DFT results

Crystal; Space group; System; Functional; Remark; Result
trigonal CdCl₆SbTl; P312, no. 149; neutral vacancy on the chlorine sublattice (V_Cl), 27-atom host supercell; TASK; -; "net magnetic moment of the simulation cell (spin only) 0.997 μB; maximum atom-resolved spin moment 0.406 μB"
CaTlSCl; R3m; sheet, 2 layers; optB88-vdW; doubtful; ionisation energy 7.18 eV
NaAg2TlSe2; P-3m1; -; HSE06; doubtful; harmonic mean of the directional hole effective masses 0.691 m0
cubic MoRhTaTi (110); F4̄3m, no. 216; 11.1 Å slab; optB88-vdW; -; work function Φ 4.35 eV
monoclinic ordered Ge₀.₇₅Si₀.₂₅; Pm, no. 6; carbon substituting for germanium (C_Ge) (site 3 of 12), 1 of 24 replaced; r2SCAN; -; "unit-cell edge length a 6.773 angstrom; b-axis lattice constant 3.918 angstrom; lattice parameter c 12.80 angstrom; average of the 4 shortest interatomic distances from the doping site 2.084 angstrom; relative variation of the volume per atom -3.655 %"
monoclinic GaGe₇Ti₄; C2, no. 5; silicon substituting for germanium (Si_Ge) (site 1 of 5), 1 of 28 replaced; HSE06; -; substitution energy -0.10 eV
orthorhombic ordered CdS₀.₂₅Se₀.₇₅; Amm2, no. 38; neutral antisite sulfur on the selenium sublattice (S_Se) (site 1 of 2), 32-site supercell, all Δμ = 0 relative to the elemental phases; r²SCAN+D3(BJ)-ATM; doubtful: it includes the strain energy of another functional's geometry; formation energy E_f -0.17 eV
cubic AlCr₆P; Pm3̄, no. 200; neutral antisite chromium on the aluminum sublattice (Cr_Al), 32-site supercell, all Δμ = 0 relative to the elemental phases; r2SCAN; -; formation energy E_f 1.56 eV
orthorhombic AuLaPt₂; Cmcm, no. 63; -; PET-MAD-S 1.6 (machine-learned potential); -; bulk modulus B 117 GPa
CeSiO4; I41/amd; -; HSE06; -; calculated energy gap 3.31 eV
orthorhombic Al₂As₃In (100); Pmn2₁, no. 31; 12.3 Å slab; PBEsol+D3; -; calculated energy gap 1.13 eV
hexagonal AuHf₂N; P6₃/mmc, no. 194; silver substituting for gold (Ag_Au), 1 of 8 replaced; HSEsol; -; density of electronic states g(E) within roughly 0.4 eV on either side of the Fermi level 0.342 states/eV per atom